Simulation summary

harmonic transition-state theory on optB88-vdW//rev-vdW-DF2 predicts that the reaction (CH3)3CNH2* → CH3C(CH2)(CH3)NH2* + H* on Ru(0001) precovered with 1.3 hfac per nm² (1.59 nm² cell, hfac: hexafluoroacetylacetonate) (remark: the same calculation in rev-vdW-DF2 missed its lab check on clean surfaces' barriers; may be too fast, as any rise to the separated fragments isn't counted) has a log10 k_fwd (s⁻¹) at 200 °C of 7.5, a log10 k_fwd (s⁻¹) at 300 °C of 8.4 and a log10 k_fwd (s⁻¹) at 400 °C of 9.1.

harmonic transition-state theory on RPBE//rev-vdW-DF2 gives the reaction MoH2Cp2* → MoHCp2* + H* on Mo(321) precovered with 1.8 (Cp) per nm² (cell cross-section 1.67 nm^2) (remark: an adsorbate's ring lies on the surface, and has nearly left its metal; an adsorbed state may be short-lived; it may split as it lands; may be too fast, as any rise to the separated fragments isn't counted) a log10 k_fwd (s⁻¹) at 200 °C of 13.0, a log10 k_fwd (s⁻¹) at 300 °C of 13.1 and a log10 k_fwd (s⁻¹) at 400 °C of 13.1.

harmonic transition-state theory on rev-vdW-DF2 predicts that the reaction CoCp(CO)2* → CoCp(CO)* + CO* on Co/Si-terminated CoSi2(110) (remark: this method missed its lab check on barriers; it probably has a faster way to split) has a log10 k_fwd (s⁻¹) at 200 °C of 9.1, a log10 k_fwd (s⁻¹) at 300 °C of 9.8, a log10 k_fwd (s⁻¹) at 400 °C of 10.3, a log10 of the reverse rate coefficient in s⁻¹ per surface site at 300 °C, for unit coverages of the reacting species of -1.2 and a log10 of the fraction of gas-phase collisions with the surface that lead to reaction at 300 °C of 0.0.

harmonic transition-state theory on optB88-vdW//rev-vdW-DF2 predicts that the dissociation of adsorbed HCOOH into adsorbed HCOO and H on CH2CHCH2-precovered Rh(111) (3.0 CH2CHCH2 per nm²) (cell cross-section 1.01 nm^2) (remark: the same calculation in rev-vdW-DF2 missed its lab check on clean surfaces' barriers) has a log10 k_fwd (s⁻¹) at 200 °C of 12.4, a log10 k_fwd (s⁻¹) at 300 °C of 12.5, a log10 k_fwd (s⁻¹) at 400 °C of 12.6 and a log10 of the reverse rate coefficient in s⁻¹ per surface site at 300 °C, for unit coverages of the reacting species of 5.8.